DFT results

Crystal; Theory; Result
LaS (100) [Fm-3m]/Nb3Ge (100) [Pm-3n] stack; r²SCAN+rVV10; "ideal work of separation 1.83 J/m^2; minimum interfacial distance 2.44 Å; ΔΦ (film relative to the substrate) -1.64 eV"
YScO3 (001) [Pnma]/BeTe (110) [F-43m] stack; r²SCAN+rVV10; "ideal work of separation 1.83 J/m^2; minimum interfacial distance 1.54 Å; interfacial dipole shift -1.27 eV"
Fm-3m Pt(110) on P41212 Ti5Si4(101); r²SCAN+rVV10; "ideal work of separation 5.71 J/m^2; minimum interfacial distance 2.29 Å; ΔΦ (film relative to the substrate) 1.05 eV"
NaCl (110) [Fm-3m]/InGaP2 (112) [P-4m2] [zincblende (110)] stack, lattice match 3; r²SCAN+rVV10; "ideal work of separation 0.721 J/m^2; minimum interfacial distance 2.55 Å; interfacial dipole shift -1.37 eV"